NbNiSi2 [P4/nmm]
functional: HSE06 hybrid DFT
transverse speed of sound in a polycrystal: 4.553 km/s
elastic Debye temperature: 628.2 K

IMgNaTe [P3m1]
functional: r2SCAN meta-GGA
mean lattice thermal conductivity at 300 K: 1.422 W/(m K)
lattice thermal conductivity across the c axis at 300 K: 1.584 W/(m K)
lattice thermal conductivity along the c axis at 300 K: 1.097 W/(m K)
mean lattice thermal conductivity at 300 K with a single isotope of each element: 1.442 W/(m K)

F6NO2V [Cmmm], under 3 GPa pressure
functional: vdW-DF2
remark: without LO-TO splitting
highest zone-center phonon: 2195 cm-1

CGe2Si [P-4m2]
functional: GFN1-xTB (tight binding)
density of states within about 0.2 eV of the Fermi level: 0.094 states/eV per atom

ordered Sn0.5Ge0.5O2 [I41md]
functional: r2SCAN+D3(BJ)-ATM
mean electronic relative permittivity: 4.120
long-wavelength refractive index (mean over directions): 2.030

Hg2Pb2SeTe3 [R-3m]
functional: r2SCAN meta-GGA
formation energy: -0.26 eV/atom

Al3GaGe2Sc3 [P-62m]
functional: PET-OMAD-S (machine-learned potential)
lowest optical phonon at the zone centre (negative if imaginary): 76.49 cm⁻¹

Al4As2NP [P-42m], ε_biax = -2% in the (001) plane
functional: HSE06 hybrid DFT
computed band gap: 0.39 eV

Hf2P6Sc3Zr [C2/m]
functional: r2SCAN meta-GGA
computed band gap: 0.00 eV

YZn2Al2 [Fmmm]
functional: r2SCAN+rVV10
volume: 18.0 Å³/atom

F6NaOs [R-3]
functional: SevenNet-0 (machine-learned potential)
volume: 14.4 Å³/atom

C2S2Sc3Y [P3m1]
functional: SevenNet-0 (machine-learned potential)
lowest optical phonon at the zone centre (negative if imaginary): 88.15 cm⁻¹

Al2SSe2 [C2/m]
functional: DFT-LDA
volume: 19.5 Å³/atom

CuScO2 [Pna21]
functional: r2SCAN meta-GGA
formation energy: -2.38 eV/atom

Ag2CdZn3AlGaS8 [P1]
functional: mBEEF
hole mass (harmonic mean over directions): 0.674 m_e

Al3CuIn2Y3 [P-62m]
functional: HSE06 hybrid DFT
formation energy: -0.55 eV/atom

fcc Pd, uniaxial strain ∥ [111]: +1.6%, transverse dimensions constant
functional: r2SCAN meta-GGA
resistivity at 300 K: 10.1 μΩ cm
observed: unstrained Pd (Fm-3m): resistivity = 10.8 μΩ cm (bulk value)

Ag3S2SbSe2 [C2]
functional: r2SCAN meta-GGA
mean distance from Se to its 4 nearest neighbours: 2.634 Å

Au5Mo [Cmmm]
functional: r2SCAN meta-GGA
remark: not the ground state
magnetic moment: 0.52 μB/atom

CaSSeSn [Pmm2], constrained to the SrSnSSe lattice
functional: DFT-LDA
computed smallest direct gap: 0.278 eV

Al2In3SbTe6 [C2/m]
functional: r2SCAN meta-GGA
longitudinal speed of sound in a polycrystal: 3.112 km/s
transverse speed of sound in a polycrystal: 1.709 km/s
elastic Debye temperature: 182.7 K

Br3ClNa2Pd [Amm2]
functional: vdW-DF3-opt1
remark: doubtful
hole mass (harmonic mean over directions): 1.978 m_e

Al2BaS4 [I422]
functional: optB88-vdW
bulk modulus: 37 GPa

AsInO3 [R3m]
functional: GGA-PBEsol
lowest optical phonon at the zone centre (negative if imaginary): 117.9 cm⁻¹
mean electronic relative permittivity: 3.838
long-wavelength refractive index (mean over directions): 1.959
birefringence (extraordinary less ordinary index): -0.060